compound; case; method; remark; coverage-induced shift of the transition-state energy from its clean-surface value, both relative to the gas phase [eV]
the reaction CH3OH* → CH2OH* + H* on Ru(0001) precovered with 2.9 tmm per nm²; 1.02 nm² cell, tmm: trimethylenemethane; RPBE//rev-vdW-DF2; it binds differently on the clean surface; 1.16
transfer of one hydrogen atom from N2H4* to the surface, leaving NH2NH*, on Rh(111) initially covered with 1.3 Cp rings/nm²; 1.57 nm² cell; r2SCAN+rVV10//rev-vdW-DF2; "the same calculation in rev-vdW-DF2 missed its lab check on clean surfaces' barriers; the slab's lower magnetic state isn't used; the clean surface's cell may differ in width"; 0.18